Crystal & Symmetry & Case & Functional & Result \\
\hline
SrAlGeN$_3$ & Cc, #9 & - & HSE06 & volume 13.1 Å3/atom \\
LiCaLaWO$_6$ & P2$_1$, #4 & - & HSE06 & calculated band gap 4.80 eV \\
Zn2Al2Se5 & Cmc21 & - & r2SCAN & heat of formation -0.93 eV per atom \\
Ta$_2$CTe$_2$ & P6$_3$mc, #186 & - & rev-vdW-DF2 & calculated band gap 0.00 eV \\
ordered K$_{1.5}$Na$_{0.5}$FeO$_4$ & C2/c, #15 & - & r2SCAN & shear modulus of elasticity 21 GPa; E 52 GPa \\
Ca$_5$O(PO$_4$)$_3$ & P6$_3$/m, #176 & - & r2SCAN & density ρ 3.15 g/cc; energy above the convex hull of competing phases 27 meV per atom; E$_{coh}$ 5.80 eV per atom \\
CaCuSF & P4/nmm & - & r2SCAN & magnetic moment per atom 0.00 μ_B/atom \\
BaIrGa$_3$ & Imma, #74 & neutral iridium vacancy (V$_\text{Ir}$), Ir-rich regime & r2SCAN & ΔE$_f$ 2.20 eV \\